Calculated properties

PdNiPtSi2 [No. 26] | WC (remark: doubtful: it includes the strain energy of another functional's geometry) | enthalpy of mixing ΔH_mix from the P4/mbm end members PdNi2Si2 and PdPt2Si2 20.58 meV atom⁻¹